First-principles data

When a vacant Ti site (VTi) in La<sub>2</sub>MgO<sub>6</sub>Ti (P2<sub>1</sub>/c) is calculated with HSE06 hybrid DFT, the (4-/2-) transition level above the valence band is 1.69 eV and the (4-/2-) transition level below the conduction band is 3.25 eV.

When Si substituting for N (SiN) in C<sub>12</sub>H<sub>16</sub>CaK<sub>2</sub>N<sub>12</sub>O<sub>16</sub> (C2/m) (Wyckoff position 8j (0.1, 0.27, 0.59)) is calculated with r2SCAN+rVV10 with HSE06 band edges (remark: further charges may be stable), the (0/+) donor level above the valence band is 3.53 eV, the (0/+) donor level below the conduction band is 2.67 eV, the (-/0) acceptor level above the valence band is 3.74 eV and the (-/0) acceptor level below the conduction band is 2.46 eV.

When a N self-interstitial (N<sub>i</sub>) in cubic antiperovskite BiNSr<sub>3</sub> is calculated with r2SCAN+rVV10 with HSE06 band edges, the (0/+) donor level above the valence band is 0.51 eV, the (0/+) donor level below the conduction band is 0.41 eV, the (-/0) acceptor level above the valence band is 0.70 eV and the (-/0) acceptor level below the conduction band is 0.23 eV.

We ran r2SCAN with HSE06 band edges on a S self-interstitial (S<sub>i</sub>) in Bi<sub>3</sub>In<sub>5</sub>S<sub>12</sub> (C2/m) (remark: further charges may be stable) and found that its (4+/5+) transition level above the valence band is 0.55 eV, its (4+/5+) transition level below the conduction band is 1.54 eV, its (2+/4+) transition level above the valence band is 0.67 eV, its (2+/4+) transition level below the conduction band is 1.43 eV, its (0/2+) transition level above the valence band is 1.31 eV and its (0/2+) transition level below the conduction band is 0.78 eV.

When P on the Se site (PSe) in AgIn<sub>2</sub>PSe<sub>2</sub> (I-4m2) is calculated with DD-RSH-CAM, the (0/+) donor level above the valence band is 0.11 eV, the (0/+) donor level below the conduction band is 0.99 eV, the (-/0) acceptor level above the valence band is 0.80 eV and the (-/0) acceptor level below the conduction band is 0.30 eV.

We ran r2SCAN with HSE06 band edges on C substituting for O (CO) in O<sub>12</sub>S<sub>3</sub>Sb<sub>2</sub> (P2<sub>1</sub>/c) (Wyckoff 4e, x = 0.16, y = 0.56, z = 0.4) (remark: further charges may be stable) and found that its (0/2+) transition level above the valence band is 2.52 eV, its (0/2+) transition level below the conduction band is 3.06 eV, its (2-/0) transition level above the valence band is 2.92 eV and its (2-/0) transition level below the conduction band is 2.66 eV.

We ran r2SCAN with HSE06 band edges on a vacant Se site (VSe) in PRuSe (P2<sub>1</sub>/c) and found that its (+/2+) double donor level above the valence band is 0.32 eV, its (+/2+) double donor level below the conduction band is 0.50 eV, its (0/+) donor level above the valence band is 0.47 eV and its (0/+) donor level below the conduction band is 0.35 eV.

We ran HSE06 hybrid DFT on a vacant Sn site (VSn) in kesterite-type Cu<sub>2</sub>Se<sub>4</sub>SnZn (remark: further charges may be stable) and found that its (+/2+) double donor level above the valence band is 0.18 eV, its (+/2+) double donor level below the conduction band is 0.81 eV, its (0/+) donor level above the valence band is 0.58 eV, its (0/+) donor level below the conduction band is 0.41 eV, its (2-/0) transition level above the valence band is 0.67 eV and its (2-/0) transition level below the conduction band is 0.32 eV.

When the vacancy–Si complex (VO–SiHf) in monoclinic HfO<sub>2</sub> is calculated with HSE06 hybrid DFT (remark: some electrons of Si_Hf–v_O(-4) may be the host's own), the (4-/2-) transition level above the valence band is 5.22 eV and the (4-/2-) transition level below the conduction band is 0.47 eV.

When N substituting for O (NO) in brownmillerite-type Al<sub>2</sub>Ca<sub>2</sub>O<sub>5</sub> (Wyckoff site 8c, atomic coordinates 0.14, 0.06, 0.48) is calculated with r2SCAN with HSE06 band edges (remark: further charges may be stable), the (0/2+) transition level above the valence band is 0.78 eV, the (0/2+) transition level below the conduction band is 4.52 eV, the (-/0) acceptor level above the valence band is 2.02 eV and the (-/0) acceptor level below the conduction band is 3.28 eV.

When a vacant Zn site (VZn) in Mg<sub>2</sub>S<sub>2</sub>SeZn (Cmc2<sub>1</sub>) is calculated with DD-RSH-CAM, the (3+/4+) transition level above the valence band is 0.30 eV, the (3+/4+) transition level below the conduction band is 4.39 eV, the (2+/3+) triple donor level above the valence band is 0.32 eV, the (2+/3+) triple donor level below the conduction band is 4.37 eV, the (0/2+) transition level above the valence band is 1.45 eV and the (0/2+) transition level below the conduction band is 3.24 eV.

We ran HSE06 hybrid DFT on Al on the Hg site (AlHg) in AgAlHg<sub>2</sub>Te<sub>4</sub> (I-42m) and found that its (0/+) donor level above the valence band is 0.97 eV and its (0/+) donor level below the conduction band is 0.00 eV.

We ran HSE06 hybrid DFT on Dy incorporated on the Ag sublattice in BaAgTeF (P4/nmm, no. 129) (remark: 4f levels left out) and found that its (+/2+) double donor level above the valence band is 1.70 eV, its (+/2+) double donor level below the conduction band is 0.82 eV, its (0/+) donor level above the valence band is 1.86 eV, its (0/+) donor level below the conduction band is 0.66 eV, its (-/0) acceptor level above the valence band is 2.26 eV and its (-/0) acceptor level below the conduction band is 0.26 eV.

When an O self-interstitial (O<sub>i</sub>) in GeLi<sub>4</sub>O<sub>4</sub> (Cmcm) is calculated with HSE06 hybrid DFT, the (0/+) donor level above the valence band is 1.12 eV, the (0/+) donor level below the conduction band is 5.08 eV, the (2-/0) transition level above the valence band is 3.81 eV and the (2-/0) transition level below the conduction band is 2.38 eV.

We ran DD-RSH-CAM on Al substituting for Mg (AlMg) in MgN<sub>5</sub>O<sub>2</sub>P<sub>3</sub>Sr (P2<sub>1</sub>/c) (remark: further charges may be stable) and found that its (-/+) transition level above the valence band is 5.80 eV and its (-/+) transition level below the conduction band is 1.14 eV.

We ran HSE06 hybrid DFT on N substituting for O (NO) in B<sub>4</sub>Ba<sub>2</sub>O<sub>11</sub>Sc<sub>2</sub> (C2/c) (Wyckoff 4e, x = 0, y = 0.58, z = 0.25) and found that its (0/+) donor level above the valence band is 0.75 eV, its (0/+) donor level below the conduction band is 4.57 eV, its (-/0) acceptor level above the valence band is 2.08 eV and its (-/0) acceptor level below the conduction band is 3.23 eV.

We ran r2SCAN+rVV10 with HSE06 band edges on interstitial S in Sb4Se3S3 (Pmc21) and found that its (0/2+) transition level above the valence band is 0.46 eV, its (0/2+) transition level below the conduction band is 1.03 eV, its (2-/0) transition level above the valence band is 1.08 eV and its (2-/0) transition level below the conduction band is 0.41 eV.

When a H interstitial (H<sub>i</sub>) in Mg<sub>4</sub>SSe<sub>2</sub>Te (P-4m2) is calculated with HSE06 hybrid DFT, the (-/+) transition level above the valence band is 1.23 eV and the (-/+) transition level below the conduction band is 1.63 eV.

When K substituting for In (KIn) in GaInO<sub>4</sub>Zn (R3m) is calculated with HSE06 hybrid DFT (remark: further charges may be stable), the (2-/-) double acceptor level above the valence band is 0.99 eV and the (2-/-) double acceptor level below the conduction band is 2.03 eV.

We ran HSE06 hybrid DFT on Mo substituting for vanadium (Mo<sub>V</sub>) in BaH<sub>2</sub>O<sub>10</sub>V<sub>2</sub>Zn<sub>3</sub> (R-3m) (remark: By its imaginary polar vibration the perfect crystal would distort at 0 K, and these numbers are for the undistorted form) and found that its (0/+) donor level above the valence band is 3.79 eV and its (0/+) donor level below the conduction band is 0.86 eV.

We ran DD-RSH-CAM on a vacant O site (VO) in wolframite-type NbO<sub>4</sub>Sc (4g site at (0.28, 0.39, 0.06)) (remark: further charges may be stable) and found that its (+/2+) double donor level above the valence band is 4.29 eV, its (+/2+) double donor level below the conduction band is 2.02 eV, its (0/+) donor level above the valence band is 4.62 eV and its (0/+) donor level below the conduction band is 1.68 eV.

We ran HSE06 hybrid DFT on Hf on Si's site next to interstitial O in alpha-quartz SiO2 (P3221) and found that its (-/0) acceptor level above the valence band is 3.55 eV, its (-/0) acceptor level below the conduction band is 4.23 eV, its (2-/-) double acceptor level above the valence band is 4.35 eV and its (2-/-) double acceptor level below the conduction band is 3.43 eV.

When O substituting for Sb (OSb) in half-Heusler RuSbTa is calculated with HSE06 hybrid DFT (remark: further charges may be stable), the (-/0) acceptor level above the valence band is 0.55 eV, the (-/0) acceptor level below the conduction band is 0.75 eV, the (3-/-) transition level above the valence band is 1.06 eV and the (3-/-) transition level below the conduction band is 0.23 eV.

We ran r2SCAN+rVV10 with HSE06 band edges on Ba substituting for Au (BaAu) in AuK<sub>2</sub>P (Cmcm) and found that its (0/+) donor level above the valence band is 1.43 eV and its (0/+) donor level below the conduction band is 0.06 eV.